First-principles data

[TM] Pb7S3Se3Te (P1), Bi atom occupying a Pb lattice site (Bi(Pb)) (site 2 of 7), site fraction 1/14 (remark: doubtful: it includes the strain energy of another functional's geometry): substitution energy E_sub = 0.8 eV
[PBEsol] D022 TaPd3 (I4/mmm), In substituting for Pd (site 1 of 2), 1 in 27: substitution energy E_sub = 0.7 eV
[PBEsol] AlB2-type hafnium diboride, Mo atom occupying a Hf lattice site (Mo(Hf)), site fraction 1/8: substitution energy E_sub = 2.3 eV
[WC] ferroelectric RDP, S atom occupying an O lattice site (S(O)) (next to 1 H and 1 P), site fraction 1/16 (remark: doubtful: it includes the strain energy of another functional's geometry): substitution energy E_sub = 3.1 eV
[r²SCAN+rVV10] Y3ScO (R-3m), N atom occupying an O lattice site (N(O)), site fraction 1/7 (remark: doubtful: it includes the strain energy of another functional's geometry): substitution energy E_sub = 2.7 eV
[vdW-DF-C09] Ca2Ag5Zn5 (Pmmm), Sr atom occupying a Ca lattice site (Sr(Ca)) (next to 10 Ag and 8 Zn), site fraction 1/4 (remark: doubtful: it includes the strain energy of another functional's geometry): substitution energy E_sub = 0.0 eV
[vdW-DF2] Sc3PdAg3O8 (C2/m), Cu substituting for Ag (site 2 of 2), 1 in 6 (remark: doubtful: it includes the strain energy of another functional's geometry): substitution energy E_sub = -0.2 eV
[SevenNet-0 (machine-learned potential)] GaAl6As7 (R3), Se atom occupying an As lattice site (Se(As)) (site 1 of 3), site fraction 1/28: substitution energy E_sub = -0.3 eV
[PBEsol] Sc5Se4S (I4/m), Cl substituting for Se, 1 in 12: substitution energy E_sub = 0.8 eV
[PET-OMat-S (machine-learned potential)] LaZrSi (P4/nmm), Hf atom occupying a Zr lattice site (Hf(Zr)), site fraction 1/8: substitution energy E_sub = 0.1 eV
[optB88-vdW] Hf2As (P31m), Pb atom occupying an As lattice site (Pb(As)) (site 1 of 2), site fraction 1/9 (remark: doubtful: it includes the strain energy of another functional's geometry): substitution energy E_sub = 2.9 eV
[PBEsol] Sr2Ag4SbAs3 (C222), Ge atom occupying an As lattice site (Ge(As)) (8-fold site), site fraction 1/9: substitution energy E_sub = 0.2 eV